| compound | symmetry | system | method | mean nearest-neighbour (NN) spacing [Å] | z_max − z_min of the slab's atomic positions [Å] | minimum distance between any two atoms [Å] |
|---|---|---|---|---|---|---|
| IrPtAl2 | P4/mmm | (110) surface, 4.1 Å film | DFT-PBE | 2.622 | 2.043 | 2.604 |